| Formula | Space group | Case | Functional | Remark | Result |
|---|---|---|---|---|---|
| ordered Zr$_{0.2}$Ti$_{0.8}$N | C2/m, #12 | (100) surface plane, 4.4-Å-thick slab | DFT (r2SCAN) | - | density of states within about 0.2 eV of the Fermi level 0.346 states/eV per atom |
| ordered W$_{0.5}$Mo$_{0.5}$ | - | thin (100)-oriented layer, approximately 8 Å thick, with Nb on the outermost Mo sites | DFT (PBE) | - | density of states within about 0.2 eV of the Fermi level 1.128 states/eV per atom |
| tantalum(IV) carbide (TaC) | - | thin (110)-oriented layer, approximately 10 Å thick, with Zr on the outermost Ta sites | PW91 | - | density of states within about 0.2 eV of the Fermi level 0.334 states/eV per atom |
| TiNbO$_4$ | Cmmm, #65 | (100) surface plane, 16.6-Å-thick slab | DFT (PBE) | - | density of states within about 0.2 eV of the Fermi level 0.498 states/eV per atom |
| Pt$_2$AuAg | C2/m, #12 | (010) surface plane, 5.6-Å-thick slab | WC | - | density of states within about 0.2 eV of the Fermi level 0.827 states/eV per atom |
| Sc$_2$In | P6$_3$/mmc, #194 | (10$\bar{1}$0) surface plane, 17.3-Å-thick slab | DFT-LDA | - | density of states within about 0.2 eV of the Fermi level 1.165 states/eV per atom |
| AgCuSn | I4/mmm, #139 | - | DFT-LDA | - | density of states within about 0.2 eV of the Fermi level 0.321 states/eV per atom |
| indium(II) telluride (InTe) | Fm$\bar{3}$m, #225 | (001) surface plane, 9.4-Å-thick slab | DFT-LDA | - | density of states within about 0.2 eV of the Fermi level 0.440 states/eV per atom |
| CaBGeP | - | (100) film, about 8 Å thick (on the ordered crystal's own axes) | DFT-LDA | - | density of states within about 0.2 eV of the Fermi level 0.268 states/eV per atom |
| iron monosulfide (FeS) | P4/nmm, #129 | two-dimensional structure, 3-layer | PBE+D3(BJ) | doubtful | density of states within about 0.2 eV of the Fermi level 0.514 states/eV per atom |
| LaNi$_2$Ge$_2$ | I4/mmm, #139 | (100) surface plane, 8.3-Å-thick slab | AM05 | - | density of states within about 0.2 eV of the Fermi level 0.670 states/eV per atom |
| rock-salt vanadium(IV) carbide | - | - | DFT (PBEsol) | - | density of states within about 0.2 eV of the Fermi level 0.546 states/eV per atom; mean Fermi velocity 4.798 10⁵ m/s |
| fcc aluminium | - | - | DFT (PBE) | - | density of states within about 0.2 eV of the Fermi level 0.392 states/eV per atom; mean Fermi velocity 15.04 10⁵ m/s |
| CoPtAl$_2$ | Pmc2$_1$, #26 | (010) surface plane, 20.6-Å-thick slab | DFT-LDA | - | density of states within about 0.2 eV of the Fermi level 0.674 states/eV per atom |
| Ca2GaSb | Amm2 | - | DFT (PBEsol) | - | density of states within about 0.2 eV of the Fermi level 0.659 states/eV per atom; mean Fermi velocity 3.465 10⁵ m/s |
| Ni2Ge | Pnma | (001) surface, 3.6 Å film | DFT-LDA | doubtful | density of states within about 0.2 eV of the Fermi level 0.651 states/eV per atom |
| ordered Hf$_{0.5}$Ti$_{0.5}$N | P4/mmm, #123 | (110) surface plane, 6.6-Å-thick slab | DFT (PBEsol) | - | density of states within about 0.2 eV of the Fermi level 0.414 states/eV per atom |
| hcp rhenium | P6$_3$/mmc, #194 | (11$\bar{2}$0) surface plane, 12.4-Å-thick slab | DFT (r2SCAN) | - | density of states within about 0.2 eV of the Fermi level 0.795 states/eV per atom |
| α-tungsten silicide | - | - | DFT-LDA | - | density of states within about 0.2 eV of the Fermi level 0.083 states/eV per atom |
| BaFe$_2$S$_4$ | I4/m, #87 | (100) surface plane, 3.6-Å-thick slab | DFT (r2SCAN) | doubtful | density of states within about 0.2 eV of the Fermi level 1.354 states/eV per atom |
| W$_2$MoSi$_6$ | C2/m, #12 | (001) surface plane, 17.9-Å-thick slab | DFT (r2SCAN) | - | density of states within about 0.2 eV of the Fermi level 0.286 states/eV per atom |
| tetrataenite (NiFe) | - | (110) surface plane, 3.5-Å-thick slab | DFT (r2SCAN) | - | density of states within about 0.2 eV of the Fermi level 1.032 states/eV per atom; spin polarisation near the Fermi level -67.65 %; largest spin moment on one atom 3.228 μB |
| W2CSi | P-6m2 | (11-20) surface, 8.9 Å film | DFT (r2SCAN) | - | density of states within about 0.2 eV of the Fermi level 0.369 states/eV per atom |
| MnP-type vanadium monoarsenide | - | (100) surface plane, 11.7-Å-thick slab | DFT (PBEsol) | - | density of states within about 0.2 eV of the Fermi level 0.828 states/eV per atom |
| Fe2P-type Pt$_2$Ge | - | (10$\bar{1}$0) surface plane, 5.9-Å-thick slab | DFT (PBEsol) | - | density of states within about 0.2 eV of the Fermi level 0.420 states/eV per atom |
| Ni$_3$Te$_2$ | P2$_1$/m, #11 | (010) surface plane, 3.8-Å-thick slab | DFT-LDA | - | density of states within about 0.2 eV of the Fermi level 0.910 states/eV per atom |
| NbMo | Cmmm, #65 | (100) surface plane, 6.5-Å-thick slab | DFT (PBE) | - | density of states within about 0.2 eV of the Fermi level 1.890 states/eV per atom |
| TiTaAl$_4$ | Amm2, #38 | - | DFT (r2SCAN) | - | density of states within about 0.2 eV of the Fermi level 0.369 states/eV per atom |
| ordered CuHg$_{0.5}$Zn$_{0.5}$ | Pmmm, #47 | (110) surface plane, 6.4-Å-thick slab | DFT (PBEsol) | - | density of states within about 0.2 eV of the Fermi level 0.270 states/eV per atom |
| Ta$_2$CrSi$_6$ | C222, #21 | (001) surface plane, 6.5-Å-thick slab | DFT (PBE) | doubtful | density of states within about 0.2 eV of the Fermi level 0.878 states/eV per atom |
| TiMoSi$_4$ | F222, #22 | (110) surface plane, 6.1-Å-thick slab | DFT (PBEsol) | - | density of states within about 0.2 eV of the Fermi level 0.597 states/eV per atom |
| ZrMoS4 | Pmma | sheet, 2 layers | DFT-LDA | - | density of states within about 0.2 eV of the Fermi level 0.556 states/eV per atom |